Simulation summary

crystal	space group	case	functional	remark	result
diamond-cubic Ge	Fd-3m	Sb on Ge's site next to a vacancy of Ge, at the measured lattice, charge -3, atom: Ge with 4 Ge at 2.49 to 3.20 Å, 2.0 Å from the defect	PBEsol ΔSCF on r²SCAN geometries	such values missed their lab check; one k-point can split like atoms by about 0.3 eV	Ge 2p BE shift vs. pristine crystal -1.09 eV
4H-SiC	P63mc	B on C's site next to Mg on Si's site, on the quasi-cubic site of C and the quasi-cubic site of Si, net spin 1 μB at charge +2 and 2 μB at charge +1	HISS	it has rearranged away from the named sites; one charge is never the lowest (negative U); the same atoms are lower as another defect; such values missed their lab check	FWHM at 0 K of the luminescence from electron capture by a centre of charge +2 0.39 eV; emission bandwidth at 0 K for hole capture by a center of charge +1 0.35 eV